First-principles data

| formula | system | functional | remark | result |
|---|---|---|---|---|
| a-SiO₂ (4.1 OH/nm²) | band of the antisymmetric Si-C stretch of CH3 bonded to Si (mixed with the rock of CH3 bonded to Si; skeletal bend at Si bonded to two C, N and O; one mode per cell) at the reacting site after the step O-H* + SiMe3(NEt2) → O-SiMe2(NEt2)* + CH4, 1.5 nm² surface cell | DFT-PBEsol | such values missed their lab check in r2SCAN+rVV10; one small patch, and a learned potential made the glass; the product may have lower forms | harmonic wavenumber 785 cm-1 |
| a-InGaZnO₄ (6.9 OH/nm²) | band of the bend of OH bonded to Ga and In (the higher in wavenumber of 2 such; one mode per cell) at the reacting site before the step O-AlCl2* + H2O → O-AlCl(OH)* + HCl (earlier: AlCl3 monomer binds at O-H and loses Cl as HCl), 1.2 nm² surface cell | r²SCAN+rVV10 | such values missed their lab check in r2SCAN+rVV10; one small patch, and a learned potential made the glass | harmonic wavenumber 1089 cm-1; harmonic wavenumber with D in place of H 802 cm-1 |
| Si(001)-2×1 with all other surface sites capped by H | band of the antisymmetric Si-H stretch of SiH3 bonded to Si (2 modes per cell) at the reacting site after the step SiH3Cl(g) → SiH3* + Cl* (at the two atoms of one dimer (bare Si and bare Si)), 2.4 nm² surface cell | r²SCAN+rVV10 | the product may have lower forms | harmonic wavenumber (intensity-weighted mean) 2216 cm-1; anharmonic wavenumber (Morse estimate) 2139 cm-1; harmonic wavenumber with D in place of H 1601 cm-1 |
| α-GaN | substitutional beryllium impurity at the gallium site complexed with a nitrogen monovacancy, charge 0, C3v symmetry, local vibrational mode: the 2nd highest of 3, 2-fold degenerate, in a phonon gap | HSE06 at r²SCAN's lattice | its lab check passed, but had no case like this | harmonic wavenumber 456 cm-1 |
| (0001) face of beta-Si₃N₄ carrying 6.0 NH₂ sites and 6.0 NH sites per nm² | band of the Si-N stretch of NH2 bonded to Si (mixed with the motion of the slab's own bonds; 5 modes per cell) at the reacting site before the step Mo(CO)6 → Mo(CO)5* + CO, 1.5 nm² surface cell | rev-vdW-DF2 | such values missed their lab check in r2SCAN+rVV10 | harmonic wavenumber (intensity-weighted mean) 810 cm-1 |
| clean MgO(100) | band of the symmetric Si-C stretch of CH3 bonded to Si (mixed with the Si-C stretch of CH3 bonded to Mg and Si; one mode per cell) at the reacting site after the step SiMe3(NMe2) → SiMe3* + NMe2*, 1.4 nm² surface cell | HSE06-D3(BJ) | such values missed their lab check in r2SCAN+rVV10; the product may have lower forms | harmonic wavenumber 643 cm-1 |
| bare Ru(0001) | band of the rock of CH3 bonded to N (the highest in wavenumber of 3 such; one mode per cell) at the reacting site before the step NMe2* → MeN=CH2* + H* (earlier: NMe2 is adsorbed alone), 1.0 nm² cell | r²SCAN+rVV10 | such values missed their lab check in r2SCAN+rVV10 | harmonic wavenumber 1207 cm-1; harmonic wavenumber with D in place of H 1057 cm-1 |
| O-covered Mo(110) (2×1, 0.5 ML, threefold hollows) | band of the in-plane vibration of H bonded to three Mo (mixed with the up-and-down vibration of H bonded to three Mo; the higher in wavenumber of 2 such; one mode per cell) at the reacting site after the step H2O → OH* + H* (H2O dissociates at a bond to H), 1.1 nm² surface cell | rev-vdW-DF2 | such values missed their lab check in r2SCAN+rVV10; the product may have lower forms | harmonic wavenumber 849 cm-1 |